DFT results

an extra Li atom in amorphous Na2Si2O5, charge +1, Fermi level at mid-gap, mean over cells' lowest sites by DD-PBE0 on r2SCAN geometries (remark: not checked against measurements; a learned potential made the glass) => solution energy relative to a free Li atom -4.30 eV
amorphous InGaO_x (In/Ga = 1/2), O atom (bonded to 2 In and 2 Ga; 3.77 Å from the defect) at an O vacancy holding one H (charge +1; as H on metal; the missing O was bonded to 4 In; nearest metals In at 2.1 Å, In at 2.2 Å, In at 2.3 Å, Ga at 3.3 Å and In at 3.6 Å) by HSE06 on r2SCAN geometries (remark: such values missed their lab check; a learned potential made the glass) => ¹⁷O quadrupolar coupling constant C_Q 3.02 MHz